| crystal | symmetry | system | method | remark | result |
|---|---|---|---|---|---|
| gallium nitride GaN | P63mc | N knock-on, wurtzite structure, bonded to 4 Ga, 192-atom cell at 0 K, kicked along [-0.79 -0.21 1 -0.34], 40° from pointing at a bonded neighbour, on a line that passes 1.2 Å from the Ga atom 1.5 Å ahead | r2SCAN molecular dynamics | - | maximum PKA displacement at a recoil energy of 35.7 eV 4.47 Å; maximum PKA displacement at a recoil energy of 39.1 eV 3.31 Å; maximum PKA displacement at a recoil energy of 42.8 eV 4.08 Å |
| indium gallium zinc oxide InGaZnO4 | - | O knock-on, layered, Ga/Zn-ordered structure, axes b < a < c, bonded to 3 In and 1 Zn, 182-atom cell at 0 K, kicked about 3° off [010], 43° from pointing at a bonded neighbour, on a line that passes 0.2 Å from the O atom 3.3 Å ahead | r2SCAN molecular dynamics | may be off, as a trajectory didn't conserve energy well | maximum PKA displacement at a recoil energy of 14.3 eV 4.11 Å |
| GaP | F-43m | recoiling Ga atom, bonded to 4 P, 144-atom cell at 0 K, kicked about 3° off [111], 3° from pointing at a bonded neighbour, on a line that passes 0.1 Å from the P atom 2.4 Å ahead | r2SCAN molecular dynamics | - | maximum PKA displacement at a recoil energy of 6.91 eV 1.46 Å; maximum PKA displacement at a recoil energy of 8.29 eV 1.65 Å; maximum PKA displacement at a recoil energy of 9.95 eV 1.28 Å; maximum PKA displacement at a recoil energy of 11.9 eV 1.53 Å; maximum PKA displacement at a recoil energy of 13.1 eV 1.85 Å; maximum PKA displacement at a recoil energy of 14.3 eV 2.04 Å |